DFT results

Crystal	Space group	Case	Method	Remark	Result
[Si(C2H4NO2)2(OH)4]²⁻ anion in water	-	octahedral, singlet, ligand bound by 2 amine N; ligand, in any protonation state: glycinate	ωB97M-V/SMD//B3LYP-D4 with no outer waters	-	intrinsic atomic orbital (IAO) charge of the Si atom 1.78 e; mean intrinsic atomic orbital charge per glycinate ligand -0.73 e; ⟨q_IAO⟩ of the OH ligands -0.58 e; IAO partial charge of the most positively charged hydrogen atom 0.383 e
Be12Co	#139	r2SCAN structure	HSE06 + Boltzmann transport with a constant mean free path	the same calculation in r2SCAN missed its lab check	single-band carrier concentration at 295 K from the absolute value of the mean RH 3.38 ×10²² cm⁻³; 295 K Hall mobility per nm of MFP 0.896 cm²/Vs
gas-phase reaction BMe(OH)2 → BMe(OH) + OH	-	-	ωB97M(2)//PBE0-D3(BJ)	not checked against measurements	DH_298 (bond dissociation enthalpy) 618.5 kJ mol⁻¹
reaction SiH3Cl* → SiH2Cl* + H* on Si-terminated ZrSi2(021) (axes c < a < b)	-	-	RPBE//rev-vdW-DF2	not checked against measurements	ΔE_rxn (species adsorbed separately) -1.06 eV
Al3Cu2	#164	hop of a host Al atom into an adjacent Al vacancy, 2.94 Å jump with fractional vector 0.33, 0.67, 0.35, from the 1a Al site to the 2d Al site	DFT-PBEsol	not checked against measurements	saddle-point energy relative to the initial state 0.43 eV; migration energy of the reverse jump, Em,rev 0.63 eV
amorphous In-Ga-Zn oxide (In:Ga:Zn = 1:3:2)	-	nearest metal to an H on metal at interstitial H (charge -1)	r2SCAN ΔSCF	not checked against measurements; a learned potential made the glass; without the cell's charged background, about 0.2 eV higher per unit of positive charge; some sites aren't minima in HSE06; some sites include a lasting rearrangement of the glass; most sites probably have a lower form	mean Zn 2p core-level binding-energy shift over 10 Zn sites (relative to the Zn mean in the defect-free film) -0.08 eV; minimum Zn 2p core-level binding-energy shift over 10 Zn sites (relative to the Zn mean in the defect-free film) -0.42 eV; highest Zn 2p core-level shift among 10 Zn sites, relative to the mean Zn 2p binding energy of the defect-free film 0.27 eV
reaction SiClOCH(CH2N(CH3)2)(CH3)* → SiOCH(CH2N(CH3)2)(CH3)* + Cl* on Ni/Si-terminated NiSi(010) (axes b < a < c)	-	-	harmonic transition-state theory on RPBE//rev-vdW-DF2	the surface itself rearranges	log10 k_fwd (s⁻¹) at 200 °C 8.2; log10 k_fwd (s⁻¹) at 300 °C 8.9; log10 k_fwd (s⁻¹) at 400 °C 9.5; log10 of the reverse rate coefficient in s⁻¹ per surface site at 300 °C, for unit coverages of the reacting species 5.6
bare Ir(111)	-	C atom (in CH3; bonded to 3 H, and to Ir of the surface; one of 2 alike) of reacted InMe3 (split into CH3In (on Ir) and 2 × CH3 (on Ir)), coverage 0.98 per nm²	RPBE ΔSCF on r2SCAN+rVV10 geometries	not checked against measurements; other products may be lower	shift in carbon 1s binding energy from that of carbon bonded to 3 H and In in trimethylindium vapour, on adding the work function of the surface without the adsorbate -1.13 eV
substitutional defect Ru_Se in an unsupported 2H-WSe2 sheet one monolayer thick	-	-	r2SCAN+rVV10	-	stable charge state at midgap Fermi level 0.00 e
wurtzite aluminium nitride	-	carbon substituting for aluminum (CAl), charge -1, C relaxed off the site	DFT-PBEsol	-	smallest eigenvalue of the on-site force-constant matrix of C 18.6 eV/Å²; on-site IFC of C (intermediate axis) 19.3 eV/Å²; on-site force constant of C along the stiffest direction 21.7 eV/Å²
gas-phase dissociation BMe(OMe)⁺ → BMe⁺ + OCH3	-	-	ωB97M-V//ωB97X-D3(BJ)	not checked against measurements	D(0 K) 7.76 eV
bare tungsten(110)	-	full inhibitor layer of methanesulfonic acid (bound by MeSO3H → CH3SO3* + ½ H2), 1.48 nm² cell, 6.1 molecules per nm²	r2SCAN+rVV10	-	largest opening diameter after removal of the most weakly bound molecule 0.6 Å; covered area fraction (van der Waals spheres) 0.99; largest pinhole diameter 0.4 Å; mean top-atom height of the adsorbed molecules above the surface 5.0 Å
monoclinic (P21/c) HfO2 with Sc on 12.5% of the cation sites and F on 6.25% of the anion sites	-	stress-free, one quasi-random Hf28Sc4O60F4 cell	HSE06 on r2SCAN+rVV10 geometries	not checked against measurements	energy difference from the polar Pca2_1 phase, E − E(Pca2_1) -69.4 meV per formula unit
neutral C atom interacting with a neutral V atom in vacuum	-	lowest electronic state found, classical scattering by the repulsive part of the potential, V striking C at rest, by laboratory energy	scalar-relativistic r2SCAN	not checked against measurements	cross-section for nuclear stopping at an energy of 524 eV 299 eV Å²; cross-section for nuclear stopping at an energy of 1572 eV 525 eV Å²; cross-section for nuclear stopping at an energy of 5241 eV 775 eV Å²; cross-section for nuclear stopping at an energy of 15724 eV 928 eV Å²
surface reaction NH2(ads) + O(ads) → NH(ads) + OH(ads) on Si-terminated hexagonal MoSi2(10-11)	-	-	optB88-vdW//rev-vdW-DF2	not checked against measurements	ΔE_rxn (species adsorbed separately) 0.42 eV
bare ruthenium(0001)	-	reaction Hf(OiPr)4 → Hf(OiPr)3* + OiPr* (Hf(OiPr)4 = tetraisopropoxohafnium) at a full inhibitor layer of butanethiol (bound by BuSH → C4H9S* + ½ H2; 5.7 per nm²), less one molecule per cell,, 1.57 nm² cell, gas at 10 Pa	transition-state theory on r2SCAN+rVV10	not checked against measurements; from a constrained structure, not a true saddle; with estimated vibrations	base-10 logarithm of the Arrhenius A factor for reaction from the adsorbed precursor state in s⁻¹ at 250 °C 10.7; log10 of the rate constant from the adsorbed state in s⁻¹ at 250 °C -28.5
Mo(NH2)(CO)3* → Mo(NH)(CO)3* + H* on the Mo/N-terminated β-Mo2N(001) surface	-	-	rev-vdW-DF2	this method missed its lab check	barrier height from the adsorbed reactant to the transition state 1.13 eV
gas-phase dissociative electron attachment e⁻ + Ru(MeCp)(NH2) → Ru(NH2)⁻ + MeCp	-	-	PBE0-D3(BJ)//ωB97X-D3(BJ)	not checked against measurements; a ground state's spin is unsure	Eth (thermochemical, 0 K) 3.61 eV
Cu(111) with adsorbed CCCHO	-	-	rev-vdW-DF2	-	q_ads (Bader) -0.75 e; adsorption-induced work function change at a coverage of one adsorbate per 0.9 nm² -0.46 eV; largest harmonic frequency of the adsorbed species 2961 cm⁻¹
O at the Σ7 symmetric tilt grain boundary of bcc Mo with boundary plane (321) and tilt axis [-111]	-	one solute atom per 0.93 nm²	RPBE	only its sign in r2SCAN was checked against measurements	Rice-Wang ΔW_sep per solute, most favorable free-surface site on either side of the fracture (< 0 embrittling) -1.98 eV
ZrO2 (polar orthorhombic Pca2₁) doped with Mn on 3.12% of the cation sublattice and charge-balanced by vacancies on 1.56% of O sites	-	stress-free, one quasi-random Zr31MnO63 cell, uniform polarization reversal with the polar and spacer layers swapping roles	DFT-r2SCAN	not checked against measurements	barrier height for polarization switching 40.5 meV per formula unit; energy of the polarization-reversed state with respect to the starting state, for a fixed dopant arrangement 17.3 meV per formula unit; c-axis spontaneous polarization, half the polarization change on switching 48.2 μC cm⁻²
gaseous SiEt(OMe)⁻	-	doublet, anion of: ethyl(methoxo)silicon	ωB97X-D3(BJ)	-	distance between the central Si atom and a coordinating C atom 1.943 Å; Si-O internuclear distance 1.750 Å; ∠C–Si–O 94 deg
a free-standing (101) film of 6 cation layers cut from tetragonal (P42/nmc) HfO2	-	indexed on a 3.6 × 3.6 × 5.2 Å cell, bare, doped with 2 N for O and 1 O vacancy per 45 Å² cell, dopants in the second cation layer	r2SCAN+rVV10	not checked against measurements; the doped film is only metastable	nitrogen doping energy ΔE for film + NH3 → doped film + H2O 2.449 eV per N; change in vacuum-level offset upon doping (face nearer the dopants minus far face) -1.00 eV
model native oxide of Cu: Cu2O(100), bridging OH coverage 5.6 per nm²	-	tricarbonyl(trimethylenemethane)ruthenium adsorbed on a full inhibitor layer of acetylacetone (enol) (bound by Hacac + OH* → C5H7O2* + H2O; 2.8 per nm²), less one molecule per cell,, 1.43 nm² cell	transition-state theory on optB88-vdW//r2SCAN+rVV10	not checked against measurements; with estimated vibrations	Arrhenius parameter Ea of molecular desorption at 250 °C 0.69 eV; log10(k_des/s⁻¹) for molecular desorption at 150 °C 9.3; log10(k_des/s⁻¹) for molecular desorption at 250 °C 10.9; log10(k_des/s⁻¹) for molecular desorption at 350 °C 12.0